Calculations on Mo25As19 [Cm] with DFT-r2SCAN yield a density of 8.43 g/cm³, an E_compound − E_competing phases of 59 meV per atom, an atomization energy per atom of 4.68 eV/atom and a total DOS at the Fermi energy of 0.46 per eV per atom.

With r²SCAN+rVV10, we obtain for orthorhombic K2S [Pnma] a shear modulus of 10 GPa and a modulus of elasticity of 25 GPa.

Calculations on rhombohedral ordered BaSr0.5Ca0.5ZrNbO6 [R-3] with DFT-r2SCAN yield a mean atomic volume of 14 Å3/atom.

Calculations on rhombohedral Hf2Be3Bi [R-3m] with r²SCAN+rVV10 yield a mean atomic volume of 17 Å3/atom.

Calculations on Cs2VSe3 [C2/m] (bands: r2scan, kelvin: 600) with r²SCAN+DMFT on the frontier bands at 600 K yield a single-axis instantaneous local moment (frontier-band DMFT) of 0.83 μ_B.

With r²SCAN+U, we obtain for rhombohedral Na3Mo4O12 [R-3] a K0 of 35 GPa.

Calculations on tetragonal Ti8N5 [P-4m2] with DFT-r2SCAN yield a shear modulus of 105 GPa and a modulus of elasticity of 271 GPa.

With r²SCAN+rVV10, against HSE06's band edges, we obtain for interstitial hydrogen (H_i) in orthorhombic ordered Cd0.5Zn0.5Te [Pna21] an ionization energy of the deepest defect level, measured from the nearer band edge of 0.95 eV, a donor transition level below the conduction band minimum of 0.97 eV, an acceptor level position above Ev of 0.95 eV and a formation energy of H_i⁺ at the VBM of 1.20 eV.

Calculations on the tetragonal CdAl2SiP4(100) surface [I-4] with r²SCAN+rVV10 yield a γ_surf of 1.2 J/m².

With r²SCAN+rVV10, we obtain for triclinic GdBi17Te17Se18S [P1] a K0 of 29 GPa.

With DFT-r2SCAN, we obtain for orthorhombic ordered TiGe0.5Si0.5 [Pmn21] a mean atomic volume of 15 Å3/atom.

Calculations on ReB [Pnma] with DFT-r2SCAN yield a density of 16.45 g/cm³, an E_compound − E_competing phases of 246 meV per atom, an atomization energy per atom of 6.99 eV/atom and a total DOS at the Fermi energy of 0.41 per eV per atom.

With DFT-r2SCAN, we obtain for orthorhombic SrGdSiN3 [Cmce] a mean atomic volume of 14 Å3/atom.

Calculations on rhombohedral Ba2MgH6 [R-3m] with r²SCAN+rVV10 yield a formation energy from the elements of -0.6 eV/atom.

Calculations on the tetragonal Ni2Cu2Zn3Ge(110) surface [P4/mmm] with the study of adsorption in HSE06 (starting from r²SCAN+rVV10's structures) yield a H adsorption energy (HSE06) of -0.40 eV.

With r²SCAN+U, we obtain for monoclinic MnTi2O6 [C2/m] a magnetic moment per atom of 0.0 Bohr magnetons per atom.

With G0W0 with the Bethe-Salpeter equation (from r²SCAN), we obtain for triclinic Al2Ge5O13 [P-1] a calculated optical gap E_opt from G_0W_0 plus the Bethe-Salpeter equation of 5.42 eV, an energy of the lowest-lying direct excitonic state at the G₀W₀+BSE level of 5.42 eV and a calculated exciton binding energy included in the optical gap of 0.30 eV.

Calculations on rhombohedral AlB3C3 [R-3c] with DFT-r2SCAN yield a K0 of 190 GPa.

Calculations on Ni3Si2 [Pnma] (temperature: 1200) with PET-MAD, by classical dynamics yield a mean linear thermal expansion coefficient from 300 to 1200 K by molecular dynamics with a universal interatomic potential of 15.3 ×10⁻⁶ K⁻¹.

With the RPA on formation and cohesion (on r²SCAN's orbitals), we obtain for tetragonal ordered Hf0.5Ti0.5Rh [I4/mmm] (remark: from hcp Ti) a RPA energy of formation ΔEf of -0.79 eV/atom.

With DFT-HSE06, we obtain for monoclinic AgGaV2O7 [P21/c] a calculated lowest direct bandgap of 4.28 eV, a density of 4.15 g/cm³ and an E_compound − E_competing phases of 35 meV per atom.

With DFT-r2SCAN, we obtain for Cd4Ti8N7 [P4mm] a formation energy from the elements of -1.4 eV/atom.

With r²SCAN+rVV10, we obtain for hexagonal ordered W0.875Mo0.125Se2 [P-6m2] a density of 8.84 g/cm³, an E_compound − E_competing phases of 0 meV per atom and an atomization energy per atom of 5.11 eV/atom.

With DFT-r2SCAN, we obtain for orthorhombic Ga4As2O9 [Pmc21] a formation energy from the elements of -1.8 eV/atom.